[rev-vdW-DF2] SiHI2(ads) on CoSi2(110) with Co/Si termination (remark: some starts fell apart, so it may be short-lived): shortest I-Co distance (adsorbate I, surface Co) = 2.65 angstrom, shortest Si-Co distance (adsorbate Si, surface Co) = 2.21 angstrom, shortest bond from adsorbate Si to surface Si = 2.85 angstrom, longest intra-adsorbate I-Si bond length = 2.70 angstrom, d_Si–H of the adsorbed species = 1.50 angstrom